Q: What does LDA + Landauer transport give for the Σ19 (116)[1-10] symmetric tilt grain boundary in CsCl-type RuAl (remark: the same calculation in r2SCAN missed its lab check on pure metals' clean boundaries; its magnetic state is unsure)?
A: The AR is 0.582 fΩ m², the mean probability of electron backscattering at the interface is 43.0 % and the Landauer conductance per unit area is 0.7394 ×10¹⁵ S/m².

Q: What does r2SCAN + Landauer transport give for the asymmetric 83° grain boundary (0 1 -3)/(-5 6 7) in D022 Al3Ti (remark: this method missed its lab check on pure metals' clean boundaries; a form of nearly equal energy has another resistance)?
A: The AR is 2.46 fΩ m², the mean electron reflectivity seen from the (0 1 -3) grain is 56.5 %, the mean electron reflectivity seen from the (-5 6 7) grain is 55.5 % and the Landauer conductance per unit area is 0.2276 ×10¹⁵ S/m².

Q: What does r2SCAN + Landauer transport give for the asymmetric 22.6° grain boundary (13 -11 3)/(7 13 -9) (Σ13) in bcc Mo (remark: this method missed its lab check)?
A: The AR is 0.901 fΩ m², the mean electron reflectivity seen from the (13 -11 3) grain is 51.2 %, the mean electron reflectivity seen from the (7 13 -9) grain is 52.1 % and the Landauer conductance per unit area is 0.5736 ×10¹⁵ S/m².

Q: What does r2SCAN + Landauer transport give for the bcc Mo(110) / one sheet of 2H-MoS2 / bcc Mo(110) junction (listed from the bottom up, matched at 6:5:6 surface cells, strained by up to 1.5%, each crystal's close-packed rows turned from the last one's by 19° then 19°, taking the sheet's zigzag rows) (remark: this method missed its lab check on sharp joins of pure metals; an idealized interface)?
A: The AR is 2.26 fΩ m², the mean probability of electron backscattering at the interface is 72.3 % and the Landauer conductance per unit area is 0.3198 ×10¹⁵ S/m².

Task: estimate the PBEsol + spin-orbit coupling + Landauer transport result for the C11b WSi2(110) / 7.1 Cl atoms per nm² / C11b WSi2(110) junction (listed from the bottom up, close-packed rows parallel) (remark: the same calculation in r2SCAN missed its lab check on sharp joins of pure metals; an idealized interface; sensitive to the cell, as the crystal has few channels).
Answer: AR 11.8 fΩ m², mean probability of electron backscattering at the interface 61.0 % and Landauer conductance per unit area 0.05182 ×10¹⁵ S/m²

Q: What does LAK + Landauer transport give for an hcp-Ru/rock-salt-TiN/hcp-Ru stack with (0001) electrodes and an 11-atomic-layer, N-terminated TiN(111) barrier (bottom-to-top order, 9:7:9 commensurate interface supercell (surface cells per layer), max. strain 1.6%, layer-to-layer twist of close-packed rows 19°, then 19°) (remark: the same calculation in r2SCAN missed its lab check on sharp joins of pure metals; an idealized interface)?
A: The AR is 2.30 fΩ m², the mean probability of electron backscattering at the interface is 79.8 % and the Landauer conductance per unit area is 0.3464 ×10¹⁵ S/m².

Task: estimate the PBEsol + spin-orbit coupling + Landauer transport result for the Σ73 (981)[-111] symmetric tilt grain boundary in fcc Ir (remark: the same calculation in r2SCAN missed its lab check; a lower structure may exist).
Answer: AR 0.422 fΩ m², mean probability of electron backscattering at the interface 44.8 % and Landauer conductance per unit area 1.062 ×10¹⁵ S/m²

Q: What does r2SCAN + Landauer transport give for the interface between NaCl-type TaC(001) and fcc Cu(111) (bottom-up sequence, lattice matching 5:9 (surface cells), largest strain 1%, in-plane rotation of close-packed rows 16° per successive crystal) (remark: this method missed its lab check on sharp joins of pure metals; an idealized interface)?
A: The AR is 1.37 fΩ m², the mean electron reflection coefficient for incidence from the bottom TaC layer is 54.7 %, the ⟨R⟩ for electrons impinging from the top Cu lead is 61.8 % and the Landauer conductance per unit area is 0.4256 ×10¹⁵ S/m².

Q: What does LAK + Landauer transport give for the Σ11 (332)[1-10] symmetric tilt grain boundary in rock-salt ZrN (remark: the same calculation in r2SCAN missed its lab check on pure metals' clean boundaries; a lower structure may exist)?
A: The AR is 1.53 fΩ m², the mean probability of electron backscattering at the interface is 63.9 % and the Landauer conductance per unit area is 0.4183 ×10¹⁵ S/m².

Q: What does r2SCAN + Landauer transport give for the Sc-rich planar antiphase boundary with habit plane (1 0 0) and shift vector 1/2[1 -1 1] in ScAl with the CsCl structure (remark: this method missed its lab check on pure metals' clean boundaries; without spin, though a magnetic state lies lower)?
A: The AR is 2.97 fΩ m², the mean probability of electron backscattering at the interface is 52.9 % and the Landauer conductance per unit area is 0.1781 ×10¹⁵ S/m².

Q: What does LAK + Landauer transport give for the Σ3 [1-10] asymmetric tilt grain boundary joining (44-5) and (-2-27) grain faces in CsCl-type NiAl (remark: the same calculation in r2SCAN missed its lab check on pure metals' clean boundaries)?
A: The AR is 0.455 fΩ m², the mean electron reflectivity seen from the (44-5) grain is 34.3 %, the mean electron reflectivity seen from the (-2-27) grain is 30.0 % and the Landauer conductance per unit area is 0.7060 ×10¹⁵ S/m².

Task: estimate the r2SCAN + Landauer transport result for the asymmetric 43.2° grain boundary (5 -8 4)/(-10 -2 1) (Σ35) in fcc Al (remark: this method missed its lab check; a lower structure may exist).
Answer: AR 0.366 fΩ m², mean electron reflectivity seen from the (5 -8 4) grain 33.3 %, mean electron reflectivity seen from the (-10 -2 1) grain 35.4 % and Landauer conductance per unit area 0.9380 ×10¹⁵ S/m²

Task: estimate the LAK + Landauer transport result for the Σ5 (210)[001] symmetric tilt grain boundary in CsCl-type IrAl (remark: the same calculation in r2SCAN missed its lab check on pure metals' clean boundaries).
Answer: AR 13.9 fΩ m², mean probability of electron backscattering at the interface 79.7 % and Landauer conductance per unit area 0.05733 ×10¹⁵ S/m²

Task: estimate the LAK + Landauer transport result for the Al-rich antiphase boundary on (1 1 1) with displacement vector 1/2[1 0 0] in fluorite AuAl2 (remark: the same calculation in r2SCAN missed its lab check on pure metals' clean boundaries).
Answer: AR 0.612 fΩ m², mean probability of electron backscattering at the interface 31.6 % and Landauer conductance per unit area 0.5162 ×10¹⁵ S/m²

Q: What does PBEsol + Landauer transport give for the symmetric tilt grain boundary in hcp Ru with tilt axis [1-210] and grain boundary plane (40-41) (remark: the same calculation in r2SCAN missed its lab check)?
A: The AR is 0.616 fΩ m², the mean probability of electron backscattering at the interface is 46.9 % and the Landauer conductance per unit area is 0.7622 ×10¹⁵ S/m².

Q: What does PBEsol + Landauer transport give for the fcc Cu(111) / Sc-terminated C15 Al2Sc(111) junction (stacking listed from the bottom, 4:1 coincidence supercell, up to 2.8% strain, close-packed rows aligned) (remark: the same calculation in r2SCAN missed its lab check on sharp joins of pure metals; an idealized interface)?
A: The AR is 1.44 fΩ m², the R̄ (incident from bottom Cu) is 68.0 %, the ⟨R⟩ from the top Al2Sc side is 34.1 % and the Landauer conductance per unit area is 0.3545 ×10¹⁵ S/m².

Task: estimate the LAK + Landauer transport result for the Σ13 (320)[001] symmetric tilt grain boundary in fluorite NiSi2 (remark: the same calculation in r2SCAN missed its lab check on pure metals' clean boundaries).
Answer: AR 3.92 fΩ m², mean probability of electron backscattering at the interface 67.1 % and Landauer conductance per unit area 0.1711 ×10¹⁵ S/m²

Task: estimate the r2SCAN + Landauer transport result for the Rh-rich planar antiphase boundary with habit plane (1 1 1) and shift vector 1/2[1 -1 1] in RhAl with the CsCl structure (remark: this method missed its lab check on pure metals' clean boundaries; may not be converged).
Answer: AR 1.43 fΩ m², mean probability of electron backscattering at the interface 37.5 % and Landauer conductance per unit area 0.2628 ×10¹⁵ S/m²

Task: estimate the PBEsol + spin-orbit coupling + Landauer transport result for the fcc Cu(111) / Os2Al3-type Os2Al3(110) junction (bottom-up sequence, lattice matching 12:2 (surface cells), largest strain 2.3%, in-plane rotation of close-packed rows 12° per successive crystal) (remark: the same calculation in r2SCAN missed its lab check on sharp joins of pure metals; an idealized interface).
Answer: AR 2.50 fΩ m², R̄ (incident from bottom Cu) 77.0 %, ⟨R⟩ from the top Os2Al3 side 51.4 % and Landauer conductance per unit area 0.2564 ×10¹⁵ S/m²

Q: What does LAK + Landauer transport give for the C-decorated interface (11.4 C/nm²) between two Si-terminated fluorite CoSi2(111) crystals (bottom-to-top order, close-packed directions parallel, both leads aligned) (remark: the same calculation in r2SCAN missed its lab check on sharp joins of pure metals; an idealized interface; a lower structure may exist)?
A: The AR is 3.04 fΩ m², the mean probability of electron backscattering at the interface is 71.4 % and the Landauer conductance per unit area is 0.2350 ×10¹⁵ S/m².

Task: estimate the r2SCAN + Landauer transport result for 7 atomic layers of Ta-terminated rocksalt TaN(111) between MnP-type PtSi(010) leads (bottom-to-top order, 1:4:1 commensurate interface supercell (surface cells per layer), max. strain 2.9%, layer-to-layer twist of close-packed rows 15°, then 15°) (remark: this method missed its lab check on sharp joins of pure metals; an idealized interface; a layer is distorted or partly rebuilt).
Answer: AR 3.65 fΩ m², mean probability of electron backscattering at the interface 60.8 % and Landauer conductance per unit area 0.1664 ×10¹⁵ S/m²

Q: What does LAK + Landauer transport give for the Rh/Si/Rh sandwich with fcc (111) leads and an Si coverage of 12.4 atoms/nm² (listed from the bottom up, close-packed rows parallel, the two leads twinned) (remark: the same calculation in r2SCAN missed its lab check on sharp joins of pure metals; an idealized interface; a lower structure may exist)?
A: The AR is 0.708 fΩ m², the mean probability of electron backscattering at the interface is 61.1 % and the Landauer conductance per unit area is 0.8625 ×10¹⁵ S/m².

Task: estimate the PBEsol + Landauer transport result for the Σ5 (310)[001] symmetric tilt grain boundary in rock-salt HfN (remark: the same calculation in r2SCAN missed its lab check on pure metals' clean boundaries; a lower structure may exist).
Answer: AR 1.81 fΩ m², mean probability of electron backscattering at the interface 66.8 % and Landauer conductance per unit area 0.3686 ×10¹⁵ S/m²

Q: What does LAK + Landauer transport give for the asymmetric (-1 -2 1)/(-3 -2 5) interface between FeB-type TiSi grains misoriented by 94° (remark: the same calculation in r2SCAN missed its lab check on pure metals' clean boundaries)?
A: The AR is 6.43 fΩ m², the mean electron reflectivity seen from the (-1 -2 1) grain is 60.6 %, the mean electron reflectivity seen from the (-3 -2 5) grain is 59.7 % and the Landauer conductance per unit area is 0.09356 ×10¹⁵ S/m².